## GaAs, vacancy-assisted diffusion of substitutional selenium on arsenic sites, path: the lowest for long-range travel, charge -2
DFT (r2SCAN) results
remark: a rival form or path lies close; this method missed its lab check
migration barrier at a hydrostatic volume change of -1.5%: 3.081 eV
migration barrier at a hydrostatic volume change of +1.5%: 3.213 eV
migration barrier at -2% biaxial strain in the (001) plane in the most favourable orientation: 2.911 eV
migration barrier at +2% biaxial strain in the (001) plane in the most favourable orientation: 3.079 eV
migration barrier at -1% strain under uniaxial stress along [110] in the most favourable orientation: 3.048 eV
migration barrier at +1% strain under uniaxial stress along [110] in the most favourable orientation: 3.082 eV

## zircon-type HfSiO$_{4}$, vacancy-assisted diffusion of substitutional sulfur on oxygen sites, path: the lowest for long-range travel, charge +2
DFT (r2SCAN) results
remark: not checked against measurements
migration barrier at a hydrostatic volume change of -1.5%: 2.532 eV
migration barrier at a hydrostatic volume change of +1.5%: 2.351 eV
migration barrier at -2% biaxial strain in the (001) plane: 2.411 eV
migration barrier at +2% biaxial strain in the (001) plane: 2.393 eV
migration barrier at -1% strain under uniaxial stress along [100] in the most favourable orientation: 2.320 eV
migration barrier at +1% strain under uniaxial stress along [100] in the most favourable orientation: 2.329 eV

## alpha-CaF$_{2}$, interstitial indium ($\mathrm{In_{i}}$) diffusion, path: the lowest for long-range travel, charge +1
DFT (r2SCAN) results
remark: depends on the cell's size; a rival form or path lies close; not checked against measurements
migration barrier at a hydrostatic volume change of -1.5%: 1.666 eV
migration barrier at a hydrostatic volume change of +1.5%: 1.673 eV
migration barrier at -2% biaxial strain in the (001) plane in the most favourable orientation: 1.614 eV
migration barrier at +2% biaxial strain in the (001) plane in the most favourable orientation: 1.575 eV
migration barrier at -1% strain under uniaxial stress along [110] in the most favourable orientation: 1.577 eV
migration barrier at +1% strain under uniaxial stress along [110] in the most favourable orientation: 1.550 eV

## ZrSiO$_{4}$ (#141), interstitial manganese ($\mathrm{Mn_{i}}$) diffusion, path: the lowest for long-range travel along one line, charge 0
DFT (r2SCAN) results
remark: the supercell may bias an open shell's anisotropy; an unconfirmed saddle; not checked against measurements
migration barrier at a hydrostatic volume change of -1.5%: 0.075 eV
migration barrier at a hydrostatic volume change of +1.5%: 0.106 eV
migration barrier at -2% biaxial strain in the (001) plane: 0.048 eV
migration barrier at +2% biaxial strain in the (001) plane: 0.120 eV
migration barrier at -1% strain under uniaxial stress along [100] in the most favourable orientation: 0.086 eV
migration barrier at +1% strain under uniaxial stress along [100] in the most favourable orientation: 0.105 eV

## Pt, vacancy-assisted diffusion of substitutional gold on platinum sites, path: the lowest for long-range travel
DFT (PBEsol) results
remark: a rival form or path lies close; this method missed its lab check
migration barrier at a hydrostatic volume change of -1.5%: 1.425 eV
migration barrier at a hydrostatic volume change of +1.5%: 1.291 eV
migration barrier at -2% biaxial strain in the (111) plane in the most favourable orientation: 1.331 eV
migration barrier at +2% biaxial strain in the (111) plane in the most favourable orientation: 1.246 eV
migration barrier at -1% strain under uniaxial stress along [100] in the most favourable orientation: 1.305 eV
migration barrier at +1% strain under uniaxial stress along [100] in the most favourable orientation: 1.257 eV